{"formula": "CsI5", "sg": "Cmcm", "xc": "r2SCAN+rVV10", "I–I nearest-neighbor distance [Å]": 2.81, "minimum cesium–iodine bond distance d_min [Å]": 3.77}
{"formula": "Ti6Si2B", "sg": "P-62m", "xc": "DFT (r2SCAN)", "main component V_zz of the EFG tensor at Si [×10²¹ V/m²]": 3.29, "EFG asymmetry parameter η at the Si site": 0.00, "main component V_zz of the EFG tensor at B [×10²¹ V/m²]": -0.72, "EFG asymmetry parameter η at the B site": 0.00, "magnitude of e²qQ/h at the B site [MHz]": 0.703, "max. NQR freq. (B) [MHz]": 0.351}
{"formula": "C6H12N6O9Pb", "sg": "P-1", "xc": "r2SCAN+rVV10", "Pb 6s orbital occupancy per atom": 1.9, "DOS-weighted average of E − E_VBM over occupied Pb 6s states [eV]": -5.12, "Pb 6p orbital occupancy per atom": 0.9, "DOS-weighted average of E − E_VBM over occupied Pb 6p states [eV]": -3.90, "C 2p orbital occupancy per atom": 2.4, "DOS-weighted average of E − E_VBM over occupied C 2p states [eV]": -5.88}
{"formula": "Ba2ZnBiSb", "sg": "Cmc2_1", "xc": "r2SCAN+rVV10", "electron DOS mass m_de [m0]": 0.14, "electron effective density of states (Nc) at 300 K [cm^-3]": 1.3e+18, "CB1–CB2 separation [eV]": 0.77, "effective hole mass [m0]": 0.30, "density of states effective mass of holes [m0]": 0.36, "effective density of states in the valence band at 300 K [cm^-3]": 5.3e+18}
{"formula": "C13H11FeNO", "sg": "P-1", "xc": "r2SCAN+rVV10 shifted to the HSE06 gap", "long-wavelength limit of the optical refractive index n_∞": 1.80, "high-frequency relative permittivity": 3.24, "real part of the complex refractive index at 589 nm": 1.84, "optical birefringence (λ → ∞)": 0.124, "589 nm birefringence": 0.150, "Abbe coefficient": 30}
{"formula": "Rb2UPuS4", "sg": "P2/m", "xc": "r2SCAN+rVV10", "density of states at the Fermi level with spin-orbit coupling [per eV per atom]": 0.32}
{"formula": "La2AgZn16", "sg": "R3m", "xc": "DFT (r2SCAN)", "11 component of the elastic stiffness tensor in Voigt notation [GPa]": 157, "12 component of the elastic stiffness tensor in Voigt notation [GPa]": 62.9, "13 component of the elastic stiffness tensor in Voigt notation [GPa]": 46.3, "33 component of the elastic stiffness tensor in Voigt notation [GPa]": 162, "44 component of the elastic stiffness tensor in Voigt notation [GPa]": 49.0, "14 component of the elastic stiffness tensor in Voigt notation [GPa]": -2.8}
{"formula": "CrMnGa", "sg": "I4mm", "xc": "DFT (r2SCAN)", "unscreened intraband plasma energy [eV]": 3.58, "lowest principal unscreened plasma frequency [eV]": 2.34, "lowest plasmon energy ħω_pl [eV]": 15.41, "α_s (opaque sample) [%]": 44, "daylight transmittance of a 10 nm film [%]": 23, "width of the hyperbolic frequency range [eV]": 0.00}
{"formula": "CaAu2GaAl", "sg": "P4/nmm", "xc": "DFT (r2SCAN)", "minimum gold–gallium bond distance d_min [Å]": 2.53, "minimum gold–aluminum bond distance d_min [Å]": 2.58, "minimum calcium–gallium bond distance d_min [Å]": 3.30}
{"formula": "KPuSnTe3", "sg": "P2_1/m", "xc": "r2SCAN+rVV10", "minimum tin–tellurium bond distance d_min [Å]": 2.85, "minimum plutonium–tellurium bond distance d_min [Å]": 3.12, "minimum potassium–tellurium bond distance d_min [Å]": 3.48}
{"formula": "RbGaAs2O7", "sg": "P-1", "xc": "DFT (r2SCAN)", "conduction-band effective mass 15° off the ac-plane normal [m0]": 0.42, "m_e* (17° from [10−1]) [m0]": 0.44, "m_e* (14° from [101]) [m0]": 0.48}
{"formula": "La2MgPt3Al4", "sg": "P-4m2", "xc": "DFT (r2SCAN)", "ρλ along the worst axis [×10⁻¹⁶ Ω m²]": 45.0}
{"formula": "Sc3Cu2Al7", "sg": "R-3m", "xc": "DFT (r2SCAN)", "ε_1 at 633 nm": 0.28, "imaginary dielectric function ε_2(633 nm)": 28}
{"formula": "BaNpCl6", "sg": "R-3", "xc": "r2SCAN+U", "Np magnetic moment [μ_B]": 2.88}
{"formula": "EuHo2S4", "sg": "Pnma", "xc": "DFT (r2SCAN)", "average Bader charge of Eu [e]": 1.54, "average Bader charge of Ho [e]": 1.96, "average Bader charge of S [e]": -1.37}
{"formula": "YPd2Al2", "sg": "P4/nmm", "xc": "DFT (r2SCAN)", "bulk modulus K [GPa]": 115}